{"formula": "LiH2N", "sg": "Fddd", "xc": "PBE+D3(BJ)", "minimum optical phonon frequency ω_min at the Γ point (imaginary modes negative) [cm⁻¹]": -85.83, "average ε_∞": 2.813, "n_avg (long-wavelength limit, mean over directions)": 1.677}